Crystal  Symmetry  Case  Method  Remark  Energy of substitution [eV]
ordered W<sub>0.5</sub>Mo<sub>0.5</sub>Al<sub>5</sub>  #149  Al-site Cd (site 1 of 5), 1 in 30  GAM  -  1.71
V<sub>2</sub>MoAl  #131  Mo-site Re, 1 in 8  r²SCAN+rVV10  -  -0.65
YIr<sub>2</sub>Si<sub>2</sub>  #67  Y-site Hf, 1 in 6  optB88-vdW  doubtful: it includes the strain energy of another functional's geometry  1.19
ZrSn4S4Se6  P3m1  Sb substituting for Se (site 4 of 6), 1 in 18  TM  doubtful: it includes the strain energy of another functional's geometry  1.69
cubic PdSe<sub>2</sub>  -  Pd-site Ga, 1 in 8  PBEsol  -  0.34
Nb<sub>14</sub>VSn  #123  Nb-site Zr (site 3 of 5), 1 in 28  r²SCAN+SOC  -  0.26
A15 Ti<sub>3</sub>Au  -  Ti-site Pb, 1 in 24  PET-OMat-S (machine-learned potential)  -  1.02
VH4O2Cl2  C2/m  Br substituting for Cl, 1 in 10  LDA  not the ground state; doubtful: it includes the strain energy of another functional's geometry  0.40
V<sub>3</sub>Cr<sub>2</sub>  #139  Cr-site W, 1 in 10  LDA  doubtful: it includes the strain energy of another functional's geometry  0.30
Hf<sub>2</sub>TaRu  #123  Hf-site Sc, 1 in 16  r²SCAN+SOC  doubtful: it includes the strain energy of another functional's geometry  0.29
Ba<sub>2</sub>LuBiO<sub>6</sub>  #12  Bi-site Ge, 1 in 4  MS1  doubtful: it includes the strain energy of another functional's geometry  -0.58
zinc-blende AlAs  F-43m  Bi substituting for As, 1 in 27  MACE-MPA-0 (machine-learned potential)  -  1.68